Crystal & Space group & System & Theory & Electronic density of states near the Fermi level (within about 0.2 eV) [states/eV per atom] \\
\hline
(101)-oriented ZnCu2CaBa2O6 surface & P4/mmm, tetragonal & 7.3 Å thick layer & HSE12s & 0.240 \\
Hf3S2SeTe3 & R3, rhombohedral & 2D slab, number of layers: 1 & rev-vdW-DF2 & 0.215 \\